Calculated properties

We ran HSE06 hybrid DFT on Pb2MgCdTe2O12 (No. 147) and found that its calculated smallest direct gap is 2.71 eV and its calculated fundamental gap including spin–orbit effects is 2.62 eV.
When CuInHfSe3 (No. 63) is calculated with HSE06 hybrid DFT, the calculated smallest direct gap is 1.14 eV and the calculated fundamental gap including spin–orbit effects is 1.09 eV.
When Na2Zn2O3 (No. 96) is calculated with HSE06 hybrid DFT, the calculated smallest direct gap is 2.94 eV.
We ran HSE06 hybrid DFT on Cu3OCl (Cmme) and found that its calculated smallest direct gap is 2.21 eV.
When La2HgO2Te2 (P42/nmc) is calculated with HSE06 hybrid DFT, the calculated smallest direct gap is 2.13 eV, the calculated fundamental gap including spin–orbit effects is 1.22 eV, the density is 7.25 g cm⁻³ and the decomposition energy ΔE_d (compound minus competing phases) is 47 meV atom⁻¹.
When MgInGaS4 (P4122) is calculated with HSE06 hybrid DFT, the calculated smallest direct gap is 2.17 eV and the calculated fundamental gap including spin–orbit effects is 2.06 eV.
We ran HSE06 hybrid DFT on InGa3Sb4 (No. 215) and found that its calculated smallest direct gap is 0.52 eV and its calculated fundamental gap including spin–orbit effects is 0.27 eV. As measured, Ga0.75In0.25Sb (alloy, F-43m) has a band gap of 0.5 eV (polycrystal, 300 K, electrical and optical).
When Ba2Bi2O5 (P21/m) is calculated with r2SCAN+U, the calculated smallest direct gap is 2.68 eV.